| Compound | Space group | Case | Theory | Remark | Result | experiment |
|---|---|---|---|---|---|---|
| InAlSe3 | P63/mmc | under 6 GPa | PBE | doubtful: the gap is so narrow that the bands may be crossed or inverted | computed direct gap Eg,dir 0.150 eV | - |
| Ga3AlP3As | R3m | - | GW (G₀W₀@PBE) | - | computed Eg 2.10 eV | - |
| SnSiC2 | P-4m2 | +3% biaxial strain in the (110) plane | PBEsol | - | lowest optical phonon frequency at Γ (imaginary shown as negative) 225.0 cm⁻¹ | - |
| SiGe | Imm2 | - | r2SCAN | - | computed direct gap Eg,dir 1.350 eV | - |
| MnPtTe2 | Pmma | under uniaxial strain of +2% in the [100] direction, other dimensions fixed | PBE | - | magnetization M 0.82 μB per atom | - |
| Ga2SeS | P-6m2 | - | PET-MAD-S 1.6+D3(BJ) (machine-learned potential) | - | cell volume per atom 22.9 Å3/atom | - |
| Sr2ZrTiO6 | Amm2 | - | PBEsol | - | unit-cell edge length a 7.941 Å; b-axis lattice constant 5.730 Å; unit cell dimension c 5.792 Å; ρ_calc 5.171 g/cm³; mean nearest-neighbour distance 2.063 Å; shortest Ti nearest-neighbor distance 1.853 Å | - |
| ZrRuSi | P-62m | (11-20)-plane biaxial strain: +1% | PBEsol | - | computed Eg 0.00 eV | unstrained ZrRuSi (Fe2P type, P-62m): band gap 0 eV (a metal, no gap) |
| In2GaAl2N5 | R3m | - | PET-MAD-S 1.6 (machine-learned potential) | - | lowest optical phonon frequency at Γ (imaginary shown as negative) 61.90 cm⁻¹ | - |
| GaAl5Sb3As3 | Pm | - | PBEsol | - | cell volume per atom 25.9 Å3/atom | - |
| InBiSTe2 | - | isolated sheet | LDA | - | computed direct gap Eg,dir 0.947 eV | - |
| BaCaOSe | P4/mmm | under 1.5 GPa | PBE | - | cell volume per atom 24.8 Å3/atom | - |
| SnWO5 | Pm | (010)-plane biaxial strain: +2.25% | PBE | - | cell volume per atom 14.6 Å3/atom | - |
| ScBN2 | P-6m2 | - | rev-vdW-DF2 | - | formation energy from the elements 0.19 eV per atom | - |
| HZO | Pc | (001)-plane biaxial strain: -1.5% | PBEsol | doubtful | effective mass of electrons 1.96 m₀ | - |
| FePtPdNi | Pmmm | (100)-plane biaxial strain: +2.4% | PBE | - | N(E) within ~0.2 eV of EF 0.801 states/eV per atom; spin polarisation in the vicinity of the Fermi level -61.55 %; maximum site-projected spin moment 3.257 μ_B | - |